Calculated properties

When B2PN [Cm] is calculated with GGA-PBE (remark: doubtful: it includes the strain energy of another functional's geometry), the energy of mixing from BN and BP in the P63mc structure is 513.0 meV/atom.

When B6P5N [P31m] is calculated with DFT-LDA (remark: doubtful: it includes the strain energy of another functional's geometry), the energy of mixing from BN and BP in the P63mc structure is 170.3 meV/atom.

We ran r²SCAN on B6PN5 [P31m] (remark: doubtful: it includes the strain energy of another functional's geometry) and found that its energy of mixing from BN and BP in the P63mc structure is 339.9 meV/atom.